Simulation summary

r2SCAN ΔSCF on r2SCAN+rVV10 geometries predicts that a surface Mg atom (bonded to 5 O, and to N of the adsorbate; 0.3 Å above the adsorbate-free surface's top heavy atom) beside the adsorbed product of the step SiMe3(NMe2) → SiMe3* + NMe2* on bare MgO(100) (coverage 0.71 per nm²) (remark: its lab check passed, but had no case like this; its calibration, in a metal, may not carry over; the product may have lower forms) has an E$_{B}$(Mg 2p3/2) (adsorbate-free surface E$_{vac}$ = 0, calibrated to one experimental line) of 53.18 eV.